{"formula": "Sc6In5Ga", "sg": "Cmmm", "xc": "r2SCAN", "average atomic basin volume of scandium from Bader analysis [Å^3]": 13.6, "average atomic basin volume of indium from Bader analysis [Å^3]": 30.3, "average atomic basin volume of gallium from Bader analysis [Å^3]": 27.2}
{"formula": "BaRuGa3", "sg": "Pm-3m", "xc": "r2SCAN", "average atomic basin volume of barium from Bader analysis [Å^3]": 27.3, "average atomic basin volume of ruthenium from Bader analysis [Å^3]": 21.9, "average atomic basin volume of gallium from Bader analysis [Å^3]": 21.2}
{"formula": "Na2CaNiF6", "sg": "P21/c", "xc": "r²SCAN+U", "average atomic basin volume of sodium from Bader analysis [Å^3]": 8.4, "average atomic basin volume of calcium from Bader analysis [Å^3]": 11.4, "average atomic basin volume of nickel from Bader analysis [Å^3]": 8.8, "average atomic basin volume of fluorine from Bader analysis [Å^3]": 15.0}
{"formula": "RbSrSbCl6", "sg": "P312", "xc": "r²SCAN+rVV10", "average atomic basin volume of rubidium from Bader analysis [Å^3]": 29.1, "average atomic basin volume of strontium from Bader analysis [Å^3]": 19.0, "average atomic basin volume of antimony from Bader analysis [Å^3]": 18.6, "average atomic basin volume of chlorine from Bader analysis [Å^3]": 37.2}
{"formula": "Ta2Ni2Pt", "sg": "P4/mbm", "xc": "r2SCAN", "average atomic basin volume of tantalum from Bader analysis [Å^3]": 12.9, "average atomic basin volume of nickel from Bader analysis [Å^3]": 12.7, "average atomic basin volume of platinum from Bader analysis [Å^3]": 20.0}
{"formula": "TiV3", "sg": "Fm-3m", "xc": "r2SCAN", "average atomic basin volume of titanium from Bader analysis [Å^3]": 12.0, "average atomic basin volume of vanadium from Bader analysis [Å^3]": 15.9}
{"formula": "BaAu3Bi", "sg": "C2/m", "xc": "r²SCAN+rVV10", "average atomic basin volume of barium from Bader analysis [Å^3]": 26.4, "average atomic basin volume of gold from Bader analysis [Å^3]": 25.2, "average atomic basin volume of bismuth from Bader analysis [Å^3]": 27.4}
{"formula": "K3CaHAs2O8", "sg": "C2/m", "xc": "r2SCAN", "average atomic basin volume of potassium from Bader analysis [Å^3]": 19.5, "average atomic basin volume of calcium from Bader analysis [Å^3]": 11.7, "average atomic basin volume of hydrogen from Bader analysis [Å^3]": 1.2, "average atomic basin volume of arsenic from Bader analysis [Å^3]": 7.8, "average atomic basin volume of oxygen from Bader analysis [Å^3]": 17.5}
{"formula": "CuCrRhSe4", "sg": "Imma", "xc": "r2SCAN", "average atomic basin volume of copper from Bader analysis [Å^3]": 14.9, "average atomic basin volume of chromium from Bader analysis [Å^3]": 10.5, "average atomic basin volume of rhodium from Bader analysis [Å^3]": 15.4, "average atomic basin volume of selenium from Bader analysis [Å^3]": 24.2}
{"formula": "Hf2V2GeSi", "sg": "P4mm", "xc": "r2SCAN", "average atomic basin volume of hafnium from Bader analysis [Å^3]": 15.2, "average atomic basin volume of vanadium from Bader analysis [Å^3]": 12.0, "average atomic basin volume of germanium from Bader analysis [Å^3]": 21.4, "average atomic basin volume of silicon from Bader analysis [Å^3]": 20.8}
{"formula": "SrTaAsO6", "sg": "P312", "xc": "r2SCAN", "average atomic basin volume of strontium from Bader analysis [Å^3]": 17.7, "average atomic basin volume of tantalum from Bader analysis [Å^3]": 9.2, "average atomic basin volume of arsenic from Bader analysis [Å^3]": 5.9, "average atomic basin volume of oxygen from Bader analysis [Å^3]": 14.8}
{"formula": "ZnBeS2", "sg": "R3m", "xc": "r2SCAN", "average atomic basin volume of zinc from Bader analysis [Å^3]": 12.4, "average atomic basin volume of beryllium from Bader analysis [Å^3]": 2.2, "average atomic basin volume of sulfur from Bader analysis [Å^3]": 26.7}
{"formula": "Na2ReH9", "sg": "Pnma", "xc": "r2SCAN", "average atomic basin volume of sodium from Bader analysis [Å^3]": 9.5, "average atomic basin volume of rhenium from Bader analysis [Å^3]": 13.3, "average atomic basin volume of hydrogen from Bader analysis [Å^3]": 8.6}
{"formula": "CaLaMg2Co", "sg": "P4/mmm", "xc": "r2SCAN", "average atomic basin volume of calcium from Bader analysis [Å^3]": 20.8, "average atomic basin volume of lanthanum from Bader analysis [Å^3]": 29.6, "average atomic basin volume of magnesium from Bader analysis [Å^3]": 19.3, "average atomic basin volume of cobalt from Bader analysis [Å^3]": 47.6}
{"formula": "Rh3InPbS2", "sg": "R-3m", "xc": "r2SCAN", "average atomic basin volume of rhodium from Bader analysis [Å^3]": 16.7, "average atomic basin volume of indium from Bader analysis [Å^3]": 18.2, "average atomic basin volume of lead from Bader analysis [Å^3]": 21.0, "average atomic basin volume of sulfur from Bader analysis [Å^3]": 19.7}
{"formula": "Rb2Tl2Se3", "sg": "C2/m", "xc": "r²SCAN+rVV10", "average atomic basin volume of rubidium from Bader analysis [Å^3]": 29.5, "average atomic basin volume of thallium from Bader analysis [Å^3]": 31.6, "average atomic basin volume of selenium from Bader analysis [Å^3]": 41.2}